DFT results

crystal	space group	functional	mixing enthalpy with respect to Amm2 Ga3AlSb4 and Amm2 Ga3AlAs4 [meV atom⁻¹]
Ga3AlSb3As	No. 38	PBEsol	32.75